Simulation summary

Calculations on an O atom (bonded to 1 In, 1 Ga and 2 Zn; 3.84 Å from the defect) at interstitial H (charge +1; as a hydroxyl; nearest metals Ga at 2.5 Å, In at 2.8 Å, In at 2.9 Å, In at 3.0 Å and In at 3.0 Å) in amorphous InGaZnO4 of low density (4.75 g/cm³) with r²SCAN (remark: not checked against measurements; a learned potential made the glass; includes a lasting rearrangement of the glass; without the cell's charged background, about 0.2 eV higher per unit of positive charge; with the core hole its sign may differ) yield an initial-state contribution to the O 1s binding energy shift from the average over O atoms in the defect-free film of 0.69 eV and an initial-state chemical shift of the O 1s XPS binding energy from the same atom's defect-free value of 0.54 eV.